Calculated properties

| Formula | Space group | Functional | Result |
|---|---|---|---|
| AgPaTe₃ | Cmcm | r2SCAN+rVV10 | ΔE vs. competing phases 20 meV/atom |
| BaNiAs | Pnma | DFT-r2SCAN | ΔE vs. competing phases 28 meV/atom |
| BaBr₂·2H₂O | P4/nmm | DFT-r2SCAN | ΔE vs. competing phases 35 meV/atom |
| BeNiF₆ | P1 | r2SCAN+rVV10 | ΔE vs. competing phases 7 meV/atom |
| GaAlS₃ | P-3m1 | r2SCAN+D4 | ΔE vs. competing phases 26 meV/atom |
| AcSBr | P6₃mc | r2SCAN+rVV10 | ΔE vs. competing phases 38 meV/atom |
| ordered CuIn₀.₄Al₀.₆O₂ | P-1 | DFT-r2SCAN | ΔE vs. competing phases 60 meV/atom |
| NaGaF4 | C2 | DFT-r2SCAN | ΔE vs. competing phases 29 meV/atom |
| GaAlSeS₂ | P-3m1 | optB86b-vdW | ΔE vs. competing phases 40 meV/atom |
| ZnGa₇Te₈ | R3m | DFT-r2SCAN | ΔE vs. competing phases 52 meV/atom; N(EF) 0.20 per eV per atom |
| Mg₂NiBeSi₂ | Pmn2₁ | DFT-r2SCAN | ΔE vs. competing phases 106 meV/atom; N(EF) 0.35 per eV per atom |
| AcSi₂P₂N₇ | Pmn2₁ | DFT-r2SCAN | ΔE vs. competing phases -64 meV/atom |
| CaPd6Sn | Fm-3m | DFT-r2SCAN | ΔE vs. competing phases 5 meV/atom; N(EF) 0.60 per eV per atom |
| ScMg₃ | P4/nmm | DFT-r2SCAN | ΔE vs. competing phases 13 meV/atom; N(EF) 0.37 per eV per atom |
| lanthanum orthotantalate | I4₁/a | DFT-r2SCAN | ΔE vs. competing phases 18 meV/atom |
| Sr₆Ni₄Ga₂O₁₇ | P-1 | r2SCAN+U | ΔE vs. competing phases 54 meV/atom |
| CsScO₂ | P6₃/mmc | r2SCAN+rVV10 | ΔE vs. competing phases 77 meV/atom |
| Ca₂Ir₂I | P-6m2 | DFT-r2SCAN | ΔE vs. competing phases -14 meV/atom; N(EF) 0.35 per eV per atom |
| Ba₂MgAl₄Si | P4mm | DFT-PBE | ΔE vs. competing phases 7 meV/atom |